compound; system; method; remark; result
clean Si₀.₅Ge₀.₅(100)-p(2×2) with buckled dimers; "surface Si atom (bonded to 2 Si and Ge, and to O of the adsorbate; 0.7 Å below the adsorbate-free surface's top heavy atom) beside intact adsorbed H2O, areal coverage of 0.82 per square nanometer"; HSE06 ΔSCF on r2SCAN+rVV10 geometries; one random arrangement of the alloy; "Si 2p3/2 binding energy (referenced to the vacuum level of the adsorbate-free surface, calibrated to one measured line) 105.13 eV; silicon 2p3/2 core-electron binding energy shift (ΔCEBE) from the same level in the substrate 0.91 eV"
(2×1)-reconstructed Si(100) surface with each dimer atom capped by one Cl; "surface Si atom (bonded to 3 Si, and to I of the adsorbate; 1.9 Å below the adsorbate-free surface's top heavy atom) beside reacted TiI4 (split into ClI3Ti (with Cl from the slab, with no bond to the surface) and I (on Si)), areal coverage of 0.85 per square nanometer"; r2SCAN ΔSCF on r2SCAN+rVV10 geometries; "its lab check passed, but had no case like this; other products may be lower"; "Si 2p3/2 binding energy (referenced to the vacuum level of the adsorbate-free surface, calibrated to one measured line) 105.54 eV; silicon 2p3/2 core-electron binding energy shift (ΔCEBE) from the same level in the substrate 0.62 eV; initial-state contribution to the Si 2p3/2 core-level shift relative to the substrate peak 0.51 eV; final-state contribution to the Si 2p3/2 core-level shift relative to the substrate peak 0.11 eV"
clean β-Si₃N₄(10-10) surface; "surface Si atom (bonded to 3 N, and to S of the adsorbate; 0.2 Å above the adsorbate-free surface's top heavy atom) beside intact adsorbed H2S, areal coverage of 0.76 per square nanometer"; HSE06 ΔSCF on r2SCAN+rVV10 geometries; its lab check passed, but had no case like this; "Si 2p3/2 binding energy (referenced to the vacuum level of the adsorbate-free surface, calibrated to one measured line) 108.31 eV; silicon 2p3/2 core-electron binding energy shift (ΔCEBE) from the same level in the substrate 0.87 eV"
4H-SiC (11-20), clean; "surface Si atom (bonded to 3 C, and to N of the adsorbate; level with the adsorbate-free surface's top heavy atom) beside intact adsorbed pyridine, areal coverage of 0.93 per square nanometer"; r2SCAN ΔSCF on r2SCAN+rVV10 geometries; -; "Si 2p3/2 binding energy (referenced to the vacuum level of the adsorbate-free surface, calibrated to one measured line) 105.21 eV; silicon 2p3/2 core-electron binding energy shift (ΔCEBE) from the same level in the substrate -0.32 eV; initial-state contribution to the Si 2p3/2 core-level shift relative to the substrate peak -0.58 eV; final-state contribution to the Si 2p3/2 core-level shift relative to the substrate peak 0.26 eV"
α-cristobalite SiO₂(101) at a surface fluorine coverage of 4.9 nm⁻²; "surface Si atom (bonded to 3 O and F, and to N of the adsorbate; 1.1 Å below the adsorbate-free surface's top heavy atom) beside intact adsorbed Hf(NEtMe)4, areal coverage of 0.61 per square nanometer"; r2SCAN ΔSCF on r2SCAN+rVV10 geometries; its lab check passed, but had no case like this; "Si 2p3/2 binding energy (referenced to the vacuum level of the adsorbate-free surface, calibrated to one measured line) 109.32 eV; silicon 2p3/2 core-electron binding energy shift (ΔCEBE) from the same level in the substrate -0.46 eV; initial-state contribution to the Si 2p3/2 core-level shift relative to the substrate peak 0.07 eV; final-state contribution to the Si 2p3/2 core-level shift relative to the substrate peak -0.53 eV"
bare (010) surface of NiSi (space group Pnma, b < a and b < c); "surface Si atom (bonded to 4 Ni and Si, and to Br of the adsorbate; 0.1 Å above the adsorbate-free surface's top heavy atom; one of 2 alike) beside reacted TiBr4 (split into Br3Ti (on Ni and Si) and Br (on Si)), areal coverage of 0.89 per square nanometer"; r2SCAN ΔSCF on r2SCAN+rVV10 geometries; "its lab check passed, but had no case like this; the thin slab distorts; the surface is metastable, as it has a lower form; other products may be lower"; "binding energy of the Si 2p3/2 photoemission line (zero at the Fermi level, calibrated using one measured line) 99.83 eV; silicon 2p3/2 core-electron binding energy shift (ΔCEBE) from the same level in the substrate 0.26 eV; initial-state contribution to the Si 2p3/2 core-level shift relative to the substrate peak 0.18 eV; final-state contribution to the Si 2p3/2 core-level shift relative to the substrate peak 0.08 eV"